Computed values

CaCrNpO6 (space group C2/c) by hybrid DFT (HSE06) => calculated E_g (direct) 2.55 eV
InNiSe3Zr (space group P21/m) by DFT (r2SCAN) => average QTAIM atomic volume of Ni 12.9 Å3, average QTAIM atomic volume of In 27.1 Å3, average QTAIM atomic volume of Zr 13.5 Å3, average QTAIM atomic volume of Se 29.2 Å3
Bi3CaIn2 (space group C2/c) by r2SCAN+rVV10 => DOS(E_F) 0.44 per eV per atom
AgAl2O6P (space group C2/c) by DFT (r2SCAN) => energy above the convex hull 78 meV/atom, cohesive energy of the solid 5.56 eV atom⁻¹, density 4.02 g/cc
Ge(N2H6)F6·H2O (space group Pnma) by r2SCAN+SOC => VB spin splitting 0.00 meV, valence-band spin-splitting coefficient α 0.00 eV Å, conduction-electron spin splitting 0.00 meV, conduction band spin splitting parameter α_c 0.00 eV Å
SbScSe3 (space group R3m) by r2SCAN+SOC => VB spin splitting 65 meV, valence-band spin-splitting coefficient α 0.54 eV Å, conduction-electron spin splitting 230 meV, conduction band spin splitting parameter α_c 1.9 eV Å
MnMoTiV (space group P4mm) by DFT (r2SCAN) => V–Mo nearest-neighbor distance 2.63 Å, V–Mn nearest-neighbor distance 2.65 Å, Ti–Mo nearest-neighbor distance 2.70 Å
AsPd4Sn3Sr2 (space group P-4m2) by DFT (r2SCAN) => width of the photon-energy range with hyperbolic dispersion 0.00 eV, ⟨ε_2^inter⟩ (800–2500 nm) 39
Ba2NiO4 (space group I4/mmm) by r2SCAN+U => barium 5p occupation number per atom 5.9, E_F-referenced center of mass of the occupied Ba 5p partial DOS -10.36 eV, nickel 3d occupation number per atom 8.0, E_F-referenced center of mass of the occupied Ni 3d partial DOS -3.55 eV, oxygen 2p occupation number per atom 5.1, E_F-referenced center of mass of the occupied O 2p partial DOS -1.75 eV
Cl2I2Rb2Sr (space group I4/mmm) by r2SCAN shifted to the HSE06 gap+SOC => direct absorption onset at α = 1 μm⁻¹ 4.74 eV, calculated offset of the absorption onset above the band gap 0.09 eV, direct absorption onset at α = 10 μm⁻¹ 5.65 eV, absorption coefficient at 589 nm from direct transitions 0.00 per μm, photovoltaic efficiency limit of a 0.5 μm film from direct optical transitions 0.0 %
Ba2RuOsO6 (space group R-3m) by DFT (r2SCAN) => average QTAIM atomic volume of Ba 21.8 Å3, average QTAIM atomic volume of Ru 11.3 Å3, average QTAIM atomic volume of Os 10.4 Å3, average QTAIM atomic volume of O 11.9 Å3
AgIrTe2 (space group R-3m) by r2SCAN+rVV10 => elastic shear modulus 17.8 GPa, elastic modulus 49.6 GPa, ν 0.39, density 8.46 g/cc, B 75.6 GPa, universal elastic anisotropy index 13
Mg2Rh5AlSi2 (space group P4/mbm) by DFT (r2SCAN) => ħω_p (intraband, unscreened) 3.07 eV, minimum Drude plasma frequency over polarization directions 2.30 eV, energy of the lowest plasmon mode 20.09 eV, localised surface plasmon Q factor (−ε_1/ε_2) for 633 nm light 0.09, absorptance averaged over the solar spectrum in the opaque limit 45 %, VLT (10 nm film) 33 %
Ge2RhTi6 (space group P-62m) by DFT (r2SCAN) => elastic shear modulus 63.7 GPa, elastic modulus 165 GPa, ν 0.30, density 6.08 g/cc, B 135 GPa, universal elastic anisotropy index 0.94
Li2O3Se (space group P-1) by r2SCAN+rVV10 => elastic modulus c45 0.8 GPa, elastic modulus c46 2.4 GPa, elastic modulus c56 3.9 GPa
Co4CuGa5 (space group P4/mmm) by DFT (r2SCAN) => net spin moment 0.00 μB/atom